| Crystal | Space group | System | Method | Result | experimental value |
|---|---|---|---|---|---|
| PtAu3 | C2/m | +1.2% biaxial strain in the (001) plane | DFT-LDA | density of states within about 0.2 eV of the Fermi level 0.392 states/eV per atom; mean Fermi velocity 7.600 10⁵ m/s | - |
| Lu2ScInO | P4/mmm | on the lattice of Y2ScInO | optB88-vdW | density of states within about 0.2 eV of the Fermi level 0.802 states/eV per atom | - |
| hafnium(IV) telluride | P63mc | - | optB88-vdW | density of states within about 0.2 eV of the Fermi level 0.232 states/eV per atom | - |
| Sb3Te2 | R-3m | - | MGGAC | density of states within about 0.2 eV of the Fermi level 0.514 states/eV per atom | - |
| Ti2RuZn | P4/mmm | - | r2SCAN+rVV10 | density of states within about 0.2 eV of the Fermi level 0.396 states/eV per atom; mean Fermi velocity 3.165 10⁵ m/s | - |
| YScCuAg | F-43m | - | LDA (VWN) | density of states within about 0.2 eV of the Fermi level 0.700 states/eV per atom; mean Fermi velocity 4.330 10⁵ m/s | - |
| ordered TiIn0.5Ga0.5 | P4/mmm | - | r2SCAN meta-GGA | density of states within about 0.2 eV of the Fermi level 0.676 states/eV per atom; mean Fermi velocity 3.557 10⁵ m/s | - |
| bcc elemental tantalum | - | +1% uniaxial strain along [001] | BEEF-vdW | density of states within about 0.2 eV of the Fermi level 1.388 states/eV per atom; mean Fermi velocity 5.708 10⁵ m/s; Drude plasma energy (mean over directions) 8.574 eV; Drude plasma energy (in the basal plane) 8.626 eV; Drude plasma energy (along c) 8.469 eV; resistivity times mean free path, ρλ (mean over directions) 4.359 10⁻¹⁶ Ω m² | unstrained Ta (Im-3m): plasma energy 6.2 eV |